The (110) surface of Zr3GeO in Cmcm, orthorhombic (13.4 Å thick) was studied in r2SCAN+D3(BJ), where its density of states within about 0.2 eV of the Fermi level equals 0.596 states/eV per atom. Within r2SCAN+D3(BJ)-ATM, the (110) surface of Al2AgV in P4/mmm, tetragonal (3.9 Å thick) is found to have a density of states within about 0.2 eV of the Fermi level of 0.305 states/eV per atom. Hf3Se4Te2 in C2/m was studied in rVV10, where its density of states within about 0.2 eV of the Fermi level equals 0.110 states/eV per atom, its shear modulus (Hill average) equals 20.14 GPa, its Young's modulus (Hill average) equals 49.69 GPa and its Poisson's ratio (Hill average) equals 0.234. The (001) surface of CoSc2SiGe in C2/m, monoclinic (8.3 Å thick) was studied in PBEsol, where its density of states within about 0.2 eV of the Fermi level equals 0.625 states/eV per atom. Y2Cu2O5 in C2/m was studied in LDA, where its density of states within about 0.2 eV of the Fermi level equals 0.298 states/eV per atom. Hf5C4N in Immm, orthorhombic was studied in optB88-vdW, where its density of states within about 0.2 eV of the Fermi level equals 0.143 states/eV per atom. The (001) surface of ScVSb in Pnma (12.6 Å film) was studied in HISS, where its density of states within about 0.2 eV of the Fermi level equals 0.427 states/eV per atom. Within HSE06, the (11-20) surface of IrMn2N in P-6m2, hexagonal (11.9 Å thick) is found to have a density of states within about 0.2 eV of the Fermi level of 0.288 states/eV per atom, a spin polarisation near the Fermi level of 28.75 % and a largest spin moment on one atom of 3.833 μB. Within HISS, a (11-20) film of MgScIr2Ga2 (about 9 Å thick, with Al for the outermost Ga) (remark: doubtful) is found to have a density of states within about 0.2 eV of the Fermi level of 0.291 states/eV per atom. The (001) surface of Zn2Ti3N in P4_132, cubic (10.1 Å thick) was studied in PBEsol, where its density of states within about 0.2 eV of the Fermi level equals 1.058 states/eV per atom. Within HSE06, the (110) surface of GaZn2Hf2 in Cmmm, orthorhombic (8.0 Å thick) is found to have a density of states within about 0.2 eV of the Fermi level of 0.643 states/eV per atom. Within r2SCAN, the (10-10) surface of Ga4Sc3Ge2 in P-62m, hexagonal (11.9 Å thick) is found to have a density of states within about 0.2 eV of the Fermi level of 0.509 states/eV per atom. Ta2WS5Se in Cm was studied in r2SCAN-L, where its density of states within about 0.2 eV of the Fermi level equals 0.571 states/eV per atom. The (11-20) surface of TaMoN2 in P-3m1 (8.6 Å film) was studied in WC, where its density of states within about 0.2 eV of the Fermi level equals 0.481 states/eV per atom. The (11-20) surface of InHfSe2 in R3m, rhombohedral (7.2 Å thick) was studied in MS0, where its density of states within about 0.2 eV of the Fermi level equals 0.487 states/eV per atom. Within vdW-DF2, the (100) surface of NiPt5GeSi2 in I-4m2, tetragonal (7.8 Å thick) (remark: doubtful) is found to have a density of states within about 0.2 eV of the Fermi level of 0.453 states/eV per atom. The (11-20) surface of Au2Nb in P6/mmm, hexagonal (9.2 Å thick) was studied in HISS, where its density of states within about 0.2 eV of the Fermi level equals 0.743 states/eV per atom. The (10-10) surface of ZnPd2Y3 in P-3m1, trigonal (12.8 Å thick) was studied in HSE06, where its density of states within about 0.2 eV of the Fermi level equals 0.524 states/eV per atom. Within optB88-vdW, a (10-10) film of Ca2RhZn3 (about 9 Å thick (on the ordered crystal's own axes)) is found to have a density of states within about 0.2 eV of the Fermi level of 0.579 states/eV per atom. The (11-20) surface of AgNi2Co3 in P-6m2, hexagonal (7.6 Å thick) was studied in BEEF-vdW, where its density of states within about 0.2 eV of the Fermi level equals 1.167 states/eV per atom, its spin polarisation near the Fermi level equals -74.75 % and its largest spin moment on one atom equals 1.888 μB. The (001) surface of rock-salt neptunium monoantimonide (18.4 Å thick) was studied in r2SCAN, where its density of states within about 0.2 eV of the Fermi level equals 1.962 states/eV per atom, its spin polarisation near the Fermi level equals 97.66 % and its largest spin moment on one atom equals 3.804 μB. The (100) surface of Mo5Nb2Ta in I4/mmm, tetragonal (4.5 Å thick) was studied in LDA (remark: doubtful), where its density of states within about 0.2 eV of the Fermi level equals 1.330 states/eV per atom. A (100) film of MgLaIrGe2 (about 12 Å thick) was studied in PBEsol, where its density of states within about 0.2 eV of the Fermi level equals 0.554 states/eV per atom. Within PBEsol, the (101) surface of Cu4Au5Ge in P4/mmm, tetragonal (9.2 Å thick) (remark: doubtful) is found to have a density of states within about 0.2 eV of the Fermi level of 0.309 states/eV per atom.